First-principles data

PET-OMAD-S (machine-learned potential) run on Ca2Pt3Rh (R-3m) finished: cell volume per atom = 18.0 Å3/atom
PET-OMat-S (machine-learned potential) run on B19 WIr, ε_biax = -0.75% in the (100) plane finished: E_strained − E_unstrained = 3.064 meV/atom, mean in-plane normal stress in the tension-positive convention = -4.560 GPa
DFT-PBEsol run on MgPt2In (P4/mmm), on the lattice of MgNi2In finished: computed VBM–CBM gap = 0.00 eV
vdW-DF2 run on Re3S2SeTe3 (Cm), at 6 GPa finished: D(E) averaged from about 0.2 eV below to about 0.2 eV above E_F = 0.566 states/eV per atom
r²SCAN+D3(BJ) run on KNaCuAs (Ama2) finished: heat of formation = -0.42 eV per atom
LMBJ run on MgCdZnSe3 (R3m) finished: m_h* (harmonic average over directions) = 0.559 m_0
DFT-r2SCAN run on HgAl2Se2 (C2/m) finished: cell volume per atom = 28.1 Å3/atom
PET-OMat-S (machine-learned potential) run on CdZn3SeTe3 (Pmm2) finished: frequency of the lowest Γ-point optical mode (negative values denote imaginary frequencies) = 42.39 cm-1